Simulation summary

According to GGA-PBEsol, GdVO4 (space group I41/amd) (+0.5% uniaxial strain along [110]) has a mean lateral strain ε_lat of -0.211 %.
At the r2SCAN+rVV10 level, ZnCN2 (space group R-3m, #166) (-2% uniaxial strain parallel to [1-100]) shows a mean lateral strain ε_lat of 0.528 %.
According to r²SCAN, Hf4ZnGaN2 (space group P-6m2, #187) (+2% uniaxial strain parallel to [11-20]) has a mean lateral strain ε_lat of -0.509 %.
According to r2SCAN+D3(BJ), Ta2SiSeTe (space group P3m1) (-1% uniaxial strain along [1-100]) has a mean lateral strain ε_lat of 0.246 %.
At the r²SCAN level, Ir4Rh5Ni (space group P4/mmm, #123) (-0.5% uniaxial strain parallel to [001]) shows a mean lateral strain ε_lat of 0.154 %.
At the r²SCAN level, Ti2AlC MAX phase (space group P63/mmc) (-3% uniaxial strain along [1-100]) shows a mean lateral strain ε_lat of 0.529 %.
According to r²SCAN, NiAs-type AlAs (space group P63/mmc, #194) (-2% uniaxial strain parallel to [0001]) has a mean lateral strain ε_lat of 0.462 %.
At the r²SCAN level, V2TiZr2N5 (space group R3m, #160) (+1.5% uniaxial strain parallel to [0001]) shows a mean lateral strain ε_lat of -0.539 %.
At the r²SCAN level, Ga3PAsSb (space group P3m1, #156) (-1% uniaxial strain parallel to [0001]) shows a mean lateral strain ε_lat of 0.183 %.
According to r²SCAN, PdAg2Cu3Sn6 (space group P3m1, #156) (+2% uniaxial strain parallel to [0001]) has a mean lateral strain ε_lat of -0.500 %.
At the r2SCAN+rVV10 level, SnPtS3Te (space group P3m1) (+1.6% uniaxial strain along [11-20]) shows a mean lateral strain ε_lat of -0.576 %.
According to r²SCAN, hexagonal WC (space group P-6m2, #187) (-2.4% uniaxial strain parallel to [1-100]) has a mean lateral strain ε_lat of 0.532 %.
At the HSE level, YbAsO4 (space group I41/amd) (+3% uniaxial strain along [001]) shows a mean lateral strain ε_lat of -0.952 %.
According to GGA-PBEsol, Sr2FeIr4Ge3 (space group P-4m2, #115) (+1.5% uniaxial strain parallel to [110]) has a mean lateral strain ε_lat of -0.474 %.
At the HSE level, Cd6S5Te (space group R3, #146) (-0.5% uniaxial strain parallel to [1-100]) shows a mean lateral strain ε_lat of 0.173 %.
According to r2SCAN+D3(BJ), TiSnTaS6 (space group P3m1, #156) (+0.5% uniaxial strain parallel to [11-20]) has a mean lateral strain ε_lat of -0.108 %.
At the r2SCAN+D3(BJ) level, 2H-TaS2 (space group P63/mmc) (-1.2% uniaxial strain along [1-100]) shows a mean lateral strain ε_lat of 0.262 %.
At the r²SCAN level, Zr3O (space group R-3c, #167) (+2.25% uniaxial strain parallel to [11-20]) shows a mean lateral strain ε_lat of -0.704 %.
At the r²SCAN level, WRu2Ni3Al4 (space group P4mm) (+3% uniaxial strain along [110]) shows a mean lateral strain ε_lat of -0.723 %.
According to HSE, TeO3 (space group R-3c, #167) (-0.8% uniaxial strain parallel to [0001]) has a mean lateral strain ε_lat of 0.361 %.
At the HSE level, Pb5SnS3Te3 (space group P3m1) (+2.4% uniaxial strain along [0001]) shows a mean lateral strain ε_lat of -0.630 %.
According to GGA-PBEsol, CrPt (space group P4/mmm, #123) (-2% uniaxial strain parallel to [001]) has a mean lateral strain ε_lat of 0.596 %.
According to HSE, wurtzite CdSe (space group P63mc) (-2.4% uniaxial strain along [1-100]) has a mean lateral strain ε_lat of 0.835 %.
According to HSE, Ga2Al2PAs3 (space group P3m1) (+1% uniaxial strain along [0001]) has a mean lateral strain ε_lat of -0.171 %.